First-principles data

crystal	symmetry	case	functional	theoretical band gap bowing parameter [eV]
ZnSn0.625Si0.375As2	I-42d	random alloy	hybrid DFT (HSE06)	0.40
CdSiAsP	I-42d, No. 122	random mixed crystal	hybrid DFT (HSE06)	0.25
SnSe0.25Te0.75	Pnma, No. 62	random mixed crystal	hybrid DFT (HSE06)	0.07
ZnSn0.75Ge0.25P2	I-42d	random alloy	hybrid DFT (HSE06)	0.76
ZnGe0.75Si0.25As2	I-42d, No. 122	random mixed crystal	hybrid DFT (HSE06)	0.18
CdSn0.233Si0.767P2	I-42d	random alloy	hybrid DFT (HSE06)	0.25
CdSiAs0.5P1.5	I-42d, No. 122	random mixed crystal	hybrid DFT (HSE06)	0.32
SnSe0.9Te0.1	Pnma, No. 62	random mixed crystal	hybrid DFT (HSE06)	0.12
Cd0.625Zn0.375GeP2	I-42d	random alloy	hybrid DFT (HSE06)	0.46
CuAl0.25B0.75Se2	I-42d, No. 122	random mixed crystal	hybrid DFT (HSE06)	-0.05
In1.792Sc0.208O3	Ia-3, No. 206	random mixed crystal	hybrid DFT (HSE06)	-0.35
ZnGe0.893Si0.107As2	I-42d	random alloy	hybrid DFT (HSE06)	0.16